Formula & Symmetry & System & Method & Remark & Result \\
\hline
InAl7N8 & Cm & Er on In's site, an ordered alloy & DD-RSH-CAM & a charge may not be stable & highest stable charge state 2 e \\
clean Si0.5Ge0.5(100)-p(2×2) with buckled dimers & - & reaction PH2(tBu) → PH2* + tBu* (PH2(tBu) = (tert-butyl)phosphine), 1.22 nm² supercell, gas pressure 10 Pa & transition-state theory on r²SCAN+rVV10 & this method missed its lab check on sticking probabilities; a lower path may exist; one random arrangement of the alloy; with estimated vibrations & log₁₀ of the Arrhenius prefactor for the surface reaction starting from the adsorbed state, in s⁻¹, at 250 °C 12.8; log10 of the surface reaction rate constant relative to the adsorbed state, k in s⁻¹, T = 250 °C -12.4 \\
TaMoN & No. 129 & - & RPBE + Boltzmann transport & the same calculation in r2SCAN missed its lab check; the phonons aren't converged; the lattice has imaginary phonons at 295 K in one or more functionals & ρ_ph along the a axis at 373 K 12.6 μΩ-cm; electrical resistivity due to phonon scattering at 373 K, current along c 82.7 μΩ-cm; phonon-limited electrical resistivity at 373 K, averaged over directions 17.6 μΩ-cm \\
Ir(Me-amd)(CO) adsorbed on Ir(111) & - & Me-amd: N,N'-dimethylacetamidinate & rev-vdW-DF2 & this method missed its lab check & energy of formation from Ir(s), CH4(g), NH3(g), H2O(g) and H2(g) 4.77 eV \\
cleavage of hydrogen from surface-bound SiH2Br, with SiHBr and H both staying adsorbed, on tetragonal WSi2(112) terminated by silicon & - & - & RPBE//rev-vdW-DF2 & not checked against measurements; the surface itself rearranges & ΔE_rxn (species adsorbed separately) -0.29 eV \\
wurtzite Al0.75Sc0.25N containing 16.7 at.% yttrium relative to total cations & - & (0001) film, -3% biaxial strain, Al28Sc12Y8N48 SQS cell, homogeneous polarization switching via the h-BN-like structure & r²SCAN+rVV10 & - & transition-state cell volume normalised by the number of cation sites 21.79 Å^3; c/a at the transition state 1.465; computed band gap E_g (at the transition state) 1.79 eV \\
heavily aluminum-doped germanium (Fd-3m, 3.12% of sites substituted, 1.4×10²¹ cm⁻³) & - & neutral dopants in a periodic supercell, undoped r2SCAN lattice parameters, without SOC, CBM taken at L & HSE06 on r²SCAN geometries & this method missed its lab check & absorption-edge upshift ΔE (undoped host + jellium, same hole concentration p) 0.869 eV; optical effective mass m*_opt of the dopant-free host with as many holes and a uniform neutralizing background 0.317 mₑ; unscreened plasma energy E_p of the host crystal with the same hole density compensated by jellium instead of dopant ions 2.44 eV \\
wurtzite AlN with Sc on 50% of the cation sites & - & stress-free, one quasi-random Al24Sc24N48 cell & HSE06 & this method missed its lab check & computed band gap E_g (counting any defect levels) 3.70 eV \\
dehydrated a-SiO2 (strained, exposed Si sites, 1.4 free OH nm⁻²) & - & N atom (in C9H24N3Zr; bonded to 2 C and Zr; N-C 1.45 to 1.47 Å, N-Zr 2.12 Å) of reacted Zr(NEtMe)4 (split into C9H24N3Zr (on O and Si) and C3H8N (on Si)), adsorbed at a surface density of 0.69 × 10¹⁴ per cm² & HSE06 ΔSCF on r²SCAN+rVV10 geometries & its lab check passed, but had no case like this; one small patch, and a learned potential made the glass; the surface is metastable, as it has a lower form; other products may be lower & BE(N 1s) relative to E_vac of the surface prior to adsorption (single-line experimental calibration) 402.38 eV \\
reaction Cu(acac)2* → Cu(acac)* + acac* on Al-terminated θ-CuAl2(001) precovered with 10.9 O per nm² & - & 1.83 nm² cell, acac: acetylacetonate & optB88-vdW//rev-vdW-DF2 & the same calculation in rev-vdW-DF2 missed its lab check on clean surfaces' barriers; the layer has a lower arrangement that the search missed; the surface itself rearranges; counts from the reactant's rearranged layer; the top may be too high, as its layer is in a higher form than the reactant's; only an estimate, as no saddle converged; it binds differently on the clean surface; the clean surface's cell may differ in width; the clean surface's value is doubtful; further bonds break past the saddle; the top lies below the separated reactants or products & ΔE_TS relative to the clean surface (gas-phase reference for both) -0.24 eV \\
reaction Ru(dmbd)(CO)3* + O* → Ru(CO)3* + CH3C(CH2)C(CH2)(CH3)O* on Ru(10-11) & - & dmbd: 2,3-dimethylbutadiene & harmonic transition-state theory on RPBE//rev-vdW-DF2 & a ligand is bound by another atom than usual; a much lower path may exist & log10 of the reverse rate constant in s⁻¹ at 300 °C, per site at unit coverages 4.1 \\
monoclinic HfO2 & - & F in an interstitial position next to a Sn-on-Hf substitution, q = -1 & r2SCAN & such values missed their lab check, which had only other elements & initial-state shift in Hf 4f core-electron binding energy (ΔCEBE) from its perfect-crystal value, for a single atom 1.9 Å from the defect center -0.23 eV; initial-state shift in Hf 4f core-electron binding energy (ΔCEBE) from its perfect-crystal value, for a single atom 3.9 Å from the defect center -0.05 eV; initial-state shift in Hf 4f core-electron binding energy (ΔCEBE) from its perfect-crystal value, for a single atom 4.3 Å from the defect center -0.29 eV \\
gaseous RhH(CO)4⁺ & - & doublet, cation of: tetracarbonylhydridorhodium & ωB97X-D3(BJ) & - & charge on the Rh atom from Hirshfeld population analysis (HPA) 0.38 e; charge on the H atom from Hirshfeld population analysis (HPA) -0.01 e; net charge on each carbonyl ligand from Hirshfeld population analysis 0.16 e; Hirshfeld spin population on the Rh atom 0.76; Hirshfeld spin population on the H atom 0.00; minimum Hirshfeld spin population of an individual coordinated CO 0.02 \\
H-passivated Si(111) surface with one H per top-layer Si & - & ordered monolayer of the alkene C14H12 (Si-H* + R-CH=CH2 → Si-CH2CH2R*, R = biphenyl-4-yl), 3.91 molecules per square nanometre, with 2 in the computational cell & rev-vdW-DF2 & this kind of calculation missed its lab check; such changes were mostly too negative & change in work function after coating, taken as the vacuum-level step with band bending neglected -0.46 eV \\
SiHCl3 adspecies on the Si termination of NiSi2(111) & - & - & rev-vdW-DF2 & - & ΔZPVE on adsorption 0.02 eV; net atoms-in-molecules (AIM) charge of the adsorbate -0.04 e; ΔWF on adsorption, 1.15 nm² per adsorbate -0.34 eV; wavenumber of the stiffest harmonic adsorbate mode 2234 cm⁻¹ \\
amorphous multicomponent oxide with In, Ga and Zn cations in a mole ratio of 1:3:6 & - & In atom (neighbours O at 2.17, 2.17, 2.19, 2.21, 2.21 and 2.25 Å; nearest metal Zn at 2.96 Å; 7.25 Å from the defect) at an O vacancy (charge +1; the missing O was bonded to 2 Ga and 1 Zn; nearest metals Ga at 1.8 Å, Zn at 2.2 Å, Ga at 2.3 Å, Zn at 3.1 Å and Ga at 3.1 Å) & r2SCAN & a learned potential made the glass; it may ionize in a larger cell; this form is never the stable one in HSE06 & site-projected s spin magnetisation (PAW sphere) 0.001 electrons; α minus β p-electron population in the atom's PAW sphere 0.000 electrons; on-site d spin population (PAW sphere) 0.000 electrons \\